## clean W(110) surface, H2O adsorbed on a full inhibitor layer of diethyl sulfide (bound by Et2S → C2H5S* + C2H5*; 2.7 per nm²), 1.48 nm² surface unit cell
transition-state theory on optB88-vdW//r²SCAN+rVV10 results
remark: r2SCAN+rVV10 missed its lab check on layers' densities and losses; the reference surface relaxed to a lower form
kB T² d ln k_des/dT for molecular desorption at 250 °C: 0.24 eV
lg(k_des/s⁻¹), molecular desorption, T = 150 °C: 12.3
lg(k_des/s⁻¹), molecular desorption, T = 250 °C: 12.9

## bare Mo(110), MoO2Cl2 adsorbed on a full inhibitor layer of benzenethiol (bound by PhSH → C6H5S* + ½ H2; 2.0 per nm²), less one molecule per cell,, 1.54 nm² cell
transition-state theory on rev-vdW-DF2//r²SCAN+rVV10 results
remark: not checked against measurements; with estimated vibrations
kB T² d ln k_des/dT for molecular desorption at 400 °C: 4.20 eV
lg(k_des/s⁻¹), molecular desorption, T = 250 °C: -22.4
lg(k_des/s⁻¹), molecular desorption, T = 400 °C: -13.3
lg(k_des/s⁻¹), molecular desorption, T = 550 °C: -7.6

## dried amorphous SiO2, with strained, exposed Si and 1.4 free OH per nm², bis(ethylcyclopentadienyl)ruthenium adsorbed on a full inhibitor layer of (dimethylamino)trimethylsilane (bound by SiMe3(NMe2) → SiC3H9* + C2H6N*; 0.7 per nm²), 1.45 nm² cell
transition-state theory on optB88-vdW//r²SCAN+rVV10 results
remark: not checked against measurements; one patch of a glass that a learned potential made; the slab has a lower form; with estimated vibrations
kB T² d ln k_des/dT for molecular desorption at 250 °C: 1.24 eV
lg(k_des/s⁻¹), molecular desorption, T = 150 °C: 3.5
lg(k_des/s⁻¹), molecular desorption, T = 250 °C: 6.3
lg(k_des/s⁻¹), molecular desorption, T = 350 °C: 8.2

## clean Rh(111) surface, MoO2Cl2 adsorbed on a full inhibitor layer of aniline (bound by aniline → C6H6N* + ½ H2; 3.0 per nm²), less one molecule per cell,, 0.99 nm² surface unit cell
transition-state theory on rev-vdW-DF2//r²SCAN+rVV10 results
remark: not checked against measurements; its electronic state is in doubt; r2SCAN+rVV10's magnetism here may be an artefact; with estimated vibrations
kB T² d ln k_des/dT for molecular desorption at 400 °C: 2.19 eV
lg(k_des/s⁻¹), molecular desorption, T = 250 °C: -4.0
lg(k_des/s⁻¹), molecular desorption, T = 400 °C: 0.7
lg(k_des/s⁻¹), molecular desorption, T = 550 °C: 3.6

## silicon (100)-(2×1) surface in which every dimer carries one OH group and one hydrogen atom (OH always on the same side of the row), MoOCl4 adsorbed, 1.18 nm² surface unit cell
transition-state theory on optB88-vdW//r²SCAN+rVV10 results
remark: not checked against measurements; an electron probably moves on adsorption
kB T² d ln k_des/dT for molecular desorption at 250 °C: 1.21 eV
lg(k_des/s⁻¹), molecular desorption, T = 150 °C: 2.6
lg(k_des/s⁻¹), molecular desorption, T = 250 °C: 5.3
lg(k_des/s⁻¹), molecular desorption, T = 350 °C: 7.2
lg(k_des/s⁻¹), molecular desorption, T = 450 °C: 8.5

## wurtzite CoO(0001) with 5.7 bridging OH per nm² (a model of cobalt's native oxide), carrying the product of RuCp2 → C10H9Ru* + H* (by C-H scission, and then H2O leaves to the gas, taking the surface's OH with it), H2 adsorbed, 1.40 nm² surface unit cell
transition-state theory on HSE06-D3(BJ)//r²SCAN+rVV10 results
remark: not checked against measurements; the precursor's own reaction is doubtful
kB T² d ln k_des/dT for molecular desorption at 250 °C: 0.04 eV
lg(k_des/s⁻¹), molecular desorption, T = 150 °C: 12.6
lg(k_des/s⁻¹), molecular desorption, T = 250 °C: 12.7
lg(k_des/s⁻¹), molecular desorption, T = 350 °C: 12.8
lg(k_des/s⁻¹), molecular desorption, T = 450 °C: 12.8

## bare Pt(111), H2 adsorbed on a full inhibitor layer of acetylacetone (enol) (bound by Hacac → C5H7O2* + ½ H2; 2.4 per nm²), 1.67 nm² cell
transition-state theory on optB88-vdW//r²SCAN+rVV10 results
remark: r2SCAN+rVV10 missed its lab check on layers' densities and losses
kB T² d ln k_des/dT for molecular desorption at 250 °C: 0.01 eV
lg(k_des/s⁻¹), molecular desorption, T = 150 °C: 11.9
lg(k_des/s⁻¹), molecular desorption, T = 250 °C: 12.0
lg(k_des/s⁻¹), molecular desorption, T = 350 °C: 12.0
lg(k_des/s⁻¹), molecular desorption, T = 450 °C: 11.9

## clean Ir(111) surface, tricarbonyl(trimethylenemethane)ruthenium adsorbed on a full inhibitor layer of (dimethylamino)trimethylsilane (bound by SiMe3(NMe2) → SiC5H14N* + ½ H2; 1.9 per nm²), 1.59 nm² surface unit cell
transition-state theory on r²SCAN+rVV10 results
remark: not checked against measurements; it binds more strongly between the inhibitors; rates may be too high at low temperature; with estimated vibrations
kB T² d ln k_des/dT for molecular desorption at 250 °C: 0.57 eV
log10(ν_des / s⁻¹) for desorption of the intact molecule at 250 °C: 17.6
lg(k_des/s⁻¹), molecular desorption, T = 150 °C: 10.8
lg(k_des/s⁻¹), molecular desorption, T = 250 °C: 12.1
lg(k_des/s⁻¹), molecular desorption, T = 350 °C: 12.9

## amorphous InGaZnO₄ with 6.9×10¹⁴ OH/cm², tricarbonyl(2,3-dimethylbutadiene)ruthenium adsorbed, 1.16 nm² surface unit cell
transition-state theory on rev-vdW-DF2//r²SCAN+rVV10 results
remark: not checked against measurements; one patch of a glass that a learned potential made; the slab has a lower form
kB T² d ln k_des/dT for molecular desorption at 250 °C: 0.62 eV
lg(k_des/s⁻¹), molecular desorption, T = 150 °C: 10.6
lg(k_des/s⁻¹), molecular desorption, T = 250 °C: 12.0
lg(k_des/s⁻¹), molecular desorption, T = 350 °C: 13.0

## clean Co(0001) surface, MoCl5 adsorbed on a full inhibitor layer of butylphosphonic acid (bound by BuPO3H2 → PC4H10O3* + ½ H2; 5.4 per nm²), 1.47 nm² surface unit cell
transition-state theory on rev-vdW-DF2//r²SCAN+rVV10 results
remark: not checked against measurements; the adsorbed precursor is ionized, so this holds only at about one per cell; with estimated vibrations
kB T² d ln k_des/dT for molecular desorption at 400 °C: 0.66 eV
lg(k_des/s⁻¹), molecular desorption, T = 250 °C: 10.5
lg(k_des/s⁻¹), molecular desorption, T = 400 °C: 11.9
lg(k_des/s⁻¹), molecular desorption, T = 550 °C: 12.8

## amorphous WO3 with 4.1 OH per nm² (a model of tungsten's native oxide), carrying the product of Mo(PhEt)2 → Mo(PhEt)* + PhEt, H2 adsorbed, 1.46 nm² cell
transition-state theory on HSE06-D3(BJ)//r²SCAN+rVV10 results
remark: not checked against measurements; one patch of a glass that a learned potential made; the precursor's own reaction is doubtful
kB T² d ln k_des/dT for molecular desorption at 250 °C: 0.04 eV
lg(k_des/s⁻¹), molecular desorption, T = 150 °C: 12.7
lg(k_des/s⁻¹), molecular desorption, T = 250 °C: 12.8
lg(k_des/s⁻¹), molecular desorption, T = 350 °C: 12.8
lg(k_des/s⁻¹), molecular desorption, T = 450 °C: 12.8

## clean (100) surface of TiN, Co(CO)3(NO) adsorbed, 1.16 nm² surface unit cell
transition-state theory on optB88-vdW//r²SCAN+rVV10 results
remark: not checked against measurements; its electronic state is in doubt; the adsorbed molecule has a nearly broken bond
kB T² d ln k_des/dT for molecular desorption at 250 °C: 2.20 eV
lg(k_des/s⁻¹), molecular desorption, T = 150 °C: -6.1
lg(k_des/s⁻¹), molecular desorption, T = 250 °C: -1.0
lg(k_des/s⁻¹), molecular desorption, T = 350 °C: 2.3
lg(k_des/s⁻¹), molecular desorption, T = 450 °C: 4.8

## clean Cu(111) surface, RuO4 adsorbed on a full inhibitor layer of 1-octanethiol (bound by OctSH → C8H17S* + ½ H2; 6.1 per nm²), 1.48 nm² surface unit cell
transition-state theory on optB88-vdW//r²SCAN+rVV10 results
remark: not checked against measurements; with estimated vibrations
kB T² d ln k_des/dT for molecular desorption at 250 °C: 0.67 eV
lg(k_des/s⁻¹), molecular desorption, T = 150 °C: 7.4
lg(k_des/s⁻¹), molecular desorption, T = 250 °C: 8.9
lg(k_des/s⁻¹), molecular desorption, T = 350 °C: 10.0

## amorphous MoO₃ slab with a surface OH density of 4.1 per nm², modeling the native oxide on molybdenum, HfCl4 adsorbed on a full inhibitor layer of ethanol (bound by EtOH + OH* → C2H5O* + H2O; 3.4 per nm²), 1.46 nm² surface unit cell
transition-state theory on optB88-vdW//r²SCAN+rVV10 results
remark: not checked against measurements; one patch of a glass that a learned potential made; with estimated vibrations
kB T² d ln k_des/dT for molecular desorption at 250 °C: 1.69 eV
lg(k_des/s⁻¹), molecular desorption, T = 150 °C: -2.3
lg(k_des/s⁻¹), molecular desorption, T = 250 °C: 1.5
lg(k_des/s⁻¹), molecular desorption, T = 350 °C: 4.1

## bare Si-Co-Si-terminated CoSi₂(111) surface, MoF6 adsorbed, 1.10 nm² surface unit cell
transition-state theory on optB88-vdW//r²SCAN+rVV10 results
remark: not checked against measurements; includes a rearrangement of the surface; the adsorbed molecule has a nearly broken bond
kB T² d ln k_des/dT for molecular desorption at 250 °C: 1.49 eV
lg(k_des/s⁻¹), molecular desorption, T = 150 °C: -1.6
lg(k_des/s⁻¹), molecular desorption, T = 250 °C: 1.8
lg(k_des/s⁻¹), molecular desorption, T = 350 °C: 4.1
lg(k_des/s⁻¹), molecular desorption, T = 450 °C: 5.8

## amorphous HfO₂ with 6.7×10¹⁴ OH/cm², HfCl4 adsorbed on a full inhibitor layer of dichlorodimethylsilane (bound by SiMe2Cl2 + H* → SiC2H6Cl* + HCl; 3.3 per nm²), less one molecule per cell,, 1.19 nm² surface unit cell
transition-state theory on ωB97M-V//r²SCAN+rVV10 results
remark: not checked against measurements; one patch of a glass that a learned potential made; with estimated vibrations
kB T² d ln k_des/dT for molecular desorption at 250 °C: 1.37 eV
lg(k_des/s⁻¹), molecular desorption, T = 150 °C: 1.5
lg(k_des/s⁻¹), molecular desorption, T = 250 °C: 4.6
lg(k_des/s⁻¹), molecular desorption, T = 350 °C: 6.8

## amorphous Al₂O₃ with 7.2×10¹⁴ OH/cm², bis(acetylacetonato)dioxomolybdenum adsorbed on a full inhibitor layer of bis(dimethylamino)dimethylsilane (bound by SiMe2(NMe2)2 + H* → SiC4H12N* + C2H7N; 1.8 per nm²), less one molecule per cell,, 1.11 nm² surface unit cell
transition-state theory on optB88-vdW//r²SCAN+rVV10 results
remark: not checked against measurements; crowded by its periodic images; one patch of a glass that a learned potential made; the slab has a lower form; with estimated vibrations
kB T² d ln k_des/dT for molecular desorption at 250 °C: 2.13 eV
lg(k_des/s⁻¹), molecular desorption, T = 150 °C: -3.8
lg(k_des/s⁻¹), molecular desorption, T = 250 °C: 1.0
lg(k_des/s⁻¹), molecular desorption, T = 350 °C: 4.3

## bare cubic TaN(100), distorted, butanethiol adsorbed, 1.54 nm² cell
transition-state theory on optB88-vdW//r²SCAN+rVV10 results
remark: not checked against measurements; a structure isn't fully relaxed; its electronic state is in doubt; the ideal slab's distortion is peculiar to this cell
kB T² d ln k_des/dT for molecular desorption at 250 °C: 1.24 eV
lg(k_des/s⁻¹), molecular desorption, T = 150 °C: 3.1
lg(k_des/s⁻¹), molecular desorption, T = 250 °C: 5.9
lg(k_des/s⁻¹), molecular desorption, T = 350 °C: 7.8
lg(k_des/s⁻¹), molecular desorption, T = 450 °C: 9.2

## clean Ru(0001) surface, tricarbonyl(trimethylenemethane)ruthenium adsorbed on a full inhibitor layer of (3-aminopropyl)triethoxysilane (bound by APTES → SiC9H22NO3* + ½ H2; 1.3 per nm²), 1.57 nm² surface unit cell
transition-state theory on r²SCAN+rVV10 results
remark: not checked against measurements; it binds more strongly between the inhibitors; with estimated vibrations
kB T² d ln k_des/dT for molecular desorption at 250 °C: 0.50 eV
log10(ν_des / s⁻¹) for desorption of the intact molecule at 250 °C: 17.6
lg(k_des/s⁻¹), molecular desorption, T = 150 °C: 11.6
lg(k_des/s⁻¹), molecular desorption, T = 250 °C: 12.7

## clean (110) surface of RuO₂, HfCl4 adsorbed, 1.18 nm² surface unit cell
transition-state theory on optB88-vdW//r²SCAN+rVV10 results
remark: not checked against measurements; its electronic state is in doubt; r2SCAN+rVV10's magnetism here may be an artefact
kB T² d ln k_des/dT for molecular desorption at 250 °C: 3.13 eV
lg(k_des/s⁻¹), molecular desorption, T = 150 °C: -19.6
lg(k_des/s⁻¹), molecular desorption, T = 250 °C: -12.4
lg(k_des/s⁻¹), molecular desorption, T = 350 °C: -7.6
lg(k_des/s⁻¹), molecular desorption, T = 450 °C: -4.1

## clean C54-TiSi₂(001) surface, H2O adsorbed on a full inhibitor layer of butylphosphonic acid (bound by BuPO3H2 → PC4H10O3* + H*; 3.8 per nm²), 1.57 nm² surface unit cell
transition-state theory on rev-vdW-DF2//r²SCAN+rVV10 results
remark: r2SCAN+rVV10 missed its lab check on layers' densities and losses; includes a rearrangement of the surface; the slab has a lower form
kB T² d ln k_des/dT for molecular desorption at 250 °C: 0.60 eV
lg(k_des/s⁻¹), molecular desorption, T = 150 °C: 9.6
lg(k_des/s⁻¹), molecular desorption, T = 250 °C: 11.0
lg(k_des/s⁻¹), molecular desorption, T = 350 °C: 11.9
lg(k_des/s⁻¹), molecular desorption, T = 450 °C: 12.6

## bare Ta(110), MoCl5 adsorbed on a full inhibitor layer of aniline (bound by aniline → C6H6N* + ½ H2; 2.4 per nm²), less one molecule per cell,, 1.23 nm² cell
transition-state theory on rev-vdW-DF2//r²SCAN+rVV10 results
remark: not checked against measurements; with estimated vibrations
kB T² d ln k_des/dT for molecular desorption at 400 °C: 6.48 eV
lg(k_des/s⁻¹), molecular desorption, T = 250 °C: -43.5
lg(k_des/s⁻¹), molecular desorption, T = 400 °C: -29.5
lg(k_des/s⁻¹), molecular desorption, T = 550 °C: -20.7

## non-crystalline Si₃N₄ with 4.3 surface NH₂ and 4.3 surface NH per square nanometer, bis(cyclopentadienyl)nickel adsorbed, 1.16 nm² surface unit cell
transition-state theory on optB88-vdW//r²SCAN+rVV10 results
remark: not checked against measurements; one patch of a glass that a learned potential made; the slab has a lower form
kB T² d ln k_des/dT for molecular desorption at 250 °C: 0.70 eV
lg(k_des/s⁻¹), molecular desorption, T = 150 °C: 8.0
lg(k_des/s⁻¹), molecular desorption, T = 250 °C: 9.6
lg(k_des/s⁻¹), molecular desorption, T = 350 °C: 10.7
lg(k_des/s⁻¹), molecular desorption, T = 450 °C: 11.4

## Si₀.₅Ge₀.₅(100)-2×1 surface with one hydrogen atom bonded to each end of every dimer, bis(ethylcyclopentadienyl)ruthenium adsorbed, 1.22 nm² surface unit cell
transition-state theory on rev-vdW-DF2//r²SCAN+rVV10 results
remark: not checked against measurements; one random arrangement of the alloy
kB T² d ln k_des/dT for molecular desorption at 250 °C: 0.52 eV
lg(k_des/s⁻¹), molecular desorption, T = 150 °C: 11.0
lg(k_des/s⁻¹), molecular desorption, T = 250 °C: 12.2
lg(k_des/s⁻¹), molecular desorption, T = 350 °C: 13.0